Simulation summary

PBEsol gives the Si-rich antiphase boundary on (0 0 1) with displacement vector 1/3[0 0 -1] in C11b MoSi2 (remark: not checked against measurements) an antiphase boundary energy at the chemical potential of elemental Si of 2.033 J/m^2.

PBEsol gives the (1 1 0) fault in CsCl-type IrAl whose displacement vector moved from the antiphase value 1/2[1 -1 1] to roughly [0.67 -0.67 0.5] (remark: not checked against measurements; it slid to another displacement vector as it relaxed) an anti-phase boundary energy (APBE) of 0.527 J/m^2.